{"compound": "alumina", "space_group": "R-3, No. 148", "method": "PBEsol", "total (electronic + ionic) dielectric constant": 9.5, "observed": "Al2O3 (phase not stated): static permittivity = 10 (alumina)"}
{"compound": "cadmium strontium tungsten oxide (Cd2SrWO6)", "space_group": "C2/m, No. 12", "method": "r2SCAN", "remark": "doubtful: two programs disagree under PBEsol", "total (electronic + ionic) dielectric constant": 49.3}
{"compound": "Cd4ZnS4Se", "space_group": "R3m, No. 160", "method": "r2SCAN", "total (electronic + ionic) dielectric constant": 9.2}
{"compound": "potassium lithium tin telluride (K2Li2SnTe4)", "space_group": "Fmm2, No. 42", "system": "biaxially strained by +3.6% in the (001) plane, cell otherwise fixed", "method": "r2SCAN", "total (electronic + ionic) dielectric constant": 10.9}
{"compound": "InGaAlP3", "space_group": "Cmc21", "method": "PBEsol", "remark": "doubtful", "total (electronic + ionic) dielectric constant": 12.2}
{"compound": "cesium gold cadmium selenide (CsAuCdSe2)", "space_group": "Cmme, No. 67", "method": "r2SCAN", "total (electronic + ionic) dielectric constant": 10.2}
{"compound": "MgGaAlSeSTe2", "space_group": "P1, No. 1", "system": "biaxially strained by +1% in the (010) plane", "method": "r2SCAN", "total (electronic + ionic) dielectric constant": 8.9}
{"compound": "K2H6SiO6", "space_group": "R-3, No. 148", "method": "PBEsol", "total (electronic + ionic) dielectric constant": 6.5}